First-principles data

Calculations on a neutral manganese-site vacancy (V_{Mn}) (site 1 of 2) in SnMn2ZnO6 (No. 146) (40-atom cell, chemical potentials of the pure elements) with DFT (LDA) (remark: doubtful: it includes the strain energy of another functional's geometry) yield an E_f of 2.9 eV. Calculations on a neutral niobium-site vacancy (V_{Nb}) in InNb4Te4Se4 (No. 216) (52-atom cell, chemical potentials of the pure elements) with WC (remark: doubtful: it includes the strain energy of another functional's geometry) yield an E_f of 2.7 eV. With BEEF-vdW, we obtain for a neutral chlorine-site vacancy (V_{Cl}) in sodium hexachloromolybdate(III) (No. 163) (40-atom cell, chemical potentials of the pure elements) (remark: doubtful: it includes the strain energy of another functional's geometry) an E_f of 3.4 eV. Calculations on a neutral phosphorus-site vacancy (V_{P}) (site 2 of 4) in Ga6P4AsSb (No. 6) (24-atom cell, chemical potentials of the pure elements) with DFT-HSE06 (remark: doubtful: it includes the strain energy of another functional's geometry) yield an E_f of 3.4 eV. Calculations on a neutral nitrogen-site vacancy (V_{N}) (site 2 of 5) in Al5InN5As (No. 156) (36-atom cell, chemical potentials of the pure elements) with DFT-r2SCAN yield an E_f of 6.3 eV. Calculations on a neutral hydrogen interstitial (H_{i}) in LiH2SeI (No. 51) (40-atom cell, chemical potentials of the pure elements) with DFT-PBEsol yield an E_f of 1.3 eV. Calculations on a neutral tantalum-on-vanadium antisite defect (Ta_{V}) in Mn3V2Ta (No. 123) (24-atom cell, chemical potentials of the pure elements) with DFT-r2SCAN yield an E_f of 0.2 eV. Calculations on a neutral As-on-P antisite in In2BPAs2 (Imm2) (30-atom cell, from the pure elements) with DFT-r2SCAN yield an E_f of 0.0 eV. With DFT-PBEsol, we obtain for a neutral magnesium interstitial (Mg_{i}) in Al9Mg5 (No. 166) (56-atom supercell, Mg-rich conditions) an E_f of 0.6 eV. With DFT-PBEsol, we obtain for a neutral antimony-site vacancy (V_{Sb}) in AgKCsSb (No. 11) (32-atom cell, chemical potentials of the pure elements) (remark: doubtful) an E_f of 2.7 eV. With DFT-PBEsol, we obtain for a neutral indium-site vacancy (V_{In}) in In3YN4 (No. 221) (32-atom cell, chemical potentials of the pure elements) an E_f of 3.8 eV. With r²SCAN+D4, we obtain for a neutral sulfur-site vacancy (V_{S}) (site 2 of 3) in In8Te2Se3S3 (No. 6) (32-atom cell, chemical potentials of the pure elements) (remark: doubtful: it includes the strain energy of another functional's geometry) an E_f of 2.9 eV. With DFT-HSE06, we obtain for a neutral antimony-on-sulfur antisite defect (Sb_{S}) in Ba4SbS2 (No. 11) (28-atom cell, chemical potentials of the pure elements) (remark: doubtful: it includes the strain energy of another functional's geometry) an E_f of 1.6 eV. Calculations on a neutral cobalt-site vacancy (V_{Co}) (site 3 of 3) in Co3Fe13 (No. 123) (32-atom supercell, Co-rich conditions) with DFT-r2SCAN yield an E_f of 2.6 eV. With WC, we obtain for a neutral lithium-site vacancy (V_{Li}) in MnLiNaS2 (No. 1) (30-atom cell, chemical potentials of the pure elements) (remark: doubtful: it includes the strain energy of another functional's geometry) an E_f of 3.0 eV. With SevenNet-l3i5 (machine-learned potential), we obtain for a neutral Cu-on-Ni antisite (site 2 of 4) in RhNi4CuAl6 (Amm2) (24-atom cell, from the pure elements) an E_f of 0.8 eV.